First-principles data

According to PBE0-D3(BJ), the gas-phase reaction Sb(OiPr)3 + NH3 → Sb(NH2)(OiPr)2 + iPrOH (remark: not checked against measurements) has a ΔrH(298 K) of 32.4 kJ/mol and a ΔS_rxn at 298 K and 1 bar of 39 J/(mol K).

According to DD-RSH-CAM, silver at an interstitial site in cubic yttrium oxide (remark: a lower state may be missing; the carriers may be the host's own; this method missed its lab check on levels) has a zero-phonon energy for electron capture at a centre of charge +2 of 5.39 eV, a Franck–Condon relaxation energy on electron trapping by the +2 charge state of 1.33 eV, an average phonon energy for electron capture in charge state +2 of 62 meV, a lower bound on the Huang–Rhys factor S for electron capture in charge state +2 of 21.4, a classical barrier for nonradiative electron capture in the +2 charge state of 3.12 eV and a peak photon energy emitted if electron capture by the +2 charge state is radiative of 4.07 eV.